Calculated properties

Compound & Space group & Case & Method & G-modulus [GPa] & Young's modulus [GPa] \\
\hline
chalcopyrite TlAgS$_{2}$ & - & - & r2SCAN+rVV10 & 12 & 33 \\
scandium nickel boride (ScNi$_{3}$B$_{2}$) & P6$_{2}$22, hexagonal & - & DFT (r2SCAN) & 92 & 242 \\
FeGe3O7(OH) & Pm & - & DFT (r2SCAN) & 128 & 319 \\
YRhIr intermetallic & Cmcm, orthorhombic & spin polarization neglected & DFT (r2SCAN) & 70 & 188 \\